Crystal; Space group; System; Functional; Remark; Result
cubic perovskite SrFeO3; #221; -1.5% biaxial strain parallel to (110); SevenNet-0 (machine-learned potential); -; "energy relative to the unstrained cell 3.415 meV/atom; mean in-plane stress, positive in tension -3.136 GPa"
monoclinic ordered SrNiRuSi1.5Ge0.5; #5; -1.5% biaxial strain parallel to (001); HSE06; -; calculated band gap 0.00 eV
tetragonal TiNbIn2; #123; -; PBEsol; -; formation energy -0.12 eV per atom
tetragonal NbNi2Cu; #123; lattice parameters set to NbIr2Cu values; HSE06; without LO-TO splitting; highest zone-center phonon frequency 171 cm⁻¹
tetragonal SrHg2In2; #139; -; r2SCAN; -; formation energy -0.43 eV per atom
Nb5Fe; P4/mmm; +0.8% biaxial strain in the (001) plane; r2SCAN; -; net magnetic moment 0.11 μB per atom
Ca2GeAl; Cmcm; -; HSE06; -; calculated band gap 0.00 eV
rhombohedral ordered In0.2Ga0.8P0.6As0.4; #160; ε_[11-20] = +0.5%, uniaxial; MGGAC; -; calculated band gap 1.82 eV
YRh3P; I4mm; -; LDA; -; volume 15.7 Å³ per atom
tetragonal TiIn3; #139; -; HSE06; -; "density of states within about 0.2 eV of the Fermi level 0.371 states/eV per atom; mean Fermi velocity 6.207 10⁵ m/s; shear modulus (Hill average) 46.06 GPa; Young's modulus (Hill average) 116.8 GPa; elastic constant C11 137.3 GPa; elastic constant C12 79.33 GPa"
orthorhombic CaO2; #63; -; AM05; -; volume 14.2 Å³ per atom
orthorhombic Ni3S; #63; +4.5% biaxial strain parallel to (001); HSE06; -; volume 11.7 Å³ per atom
trigonal RuCoPbO6; #149; 8 GPa; HSEsol; -; volume 10.3 Å³ per atom
cubic WCo2; #227; -; HSE06; -; calculated band gap 0.00 eV
Nb2PtNi; Cmmm; -; r²SCAN+rVV10; -; volume 15.0 Å³ per atom
NaNiO2; P21/c; -; HSE06; -; calculated band gap 2.08 eV
AlB2-type ZrB2; P6/mmm; +6.75% shear strain between [11-20] and [1-100]; SOGGA; without LO-TO splitting; highest zone-center phonon frequency 881 cm⁻¹
rhombohedral KNa2Au3P2; #166; -; HSE06; -; formation energy -0.47 eV per atom
Cd2Pb2SeS3; C2; -; GLLB-SC; -; mean electron effective mass 0.19 electron masses
trigonal Ga6PAs5; #156; -; r2SCAN; -; calculated smallest direct gap 1.049 eV
RbAlPH; P63mc; -; PET-OMAD-S (machine-learned potential); -; lowest optical phonon at the zone centre (negative if imaginary) 61.91 cm⁻¹
Y2Zr2O7; C2/m; -; r²SCAN+rVV10; -; calculated smallest direct gap 4.875 eV
tetragonal NaMgAsO4; #82; 20 GPa; PBEsol; doubtful: two programs disagree under PBEsol; calculated smallest direct gap 4.061 eV
monoclinic CaY2S3O; #8; -; r2SCAN; -; hole mass (harmonic mean over directions) 1.043 m_e